Ge2 Si1 Sn3 (P3m1), (0001) in-plane biaxial strain of -0.75% by r²SCAN => V/N 28 Å^3/atom
infinite-layer SrCuO2 by optB88-vdW => V/N 13 Å^3/atom
TaCoNi (Cmcm) by r2SCAN+rVV10 => V/N 13 Å^3/atom
Al2 Cu1 I1 S3 (Cm), under uniaxial strain of +3% in the [100] direction by PET-MAD-S 1.6 (machine-learned potential) => V/N 23 Å^3/atom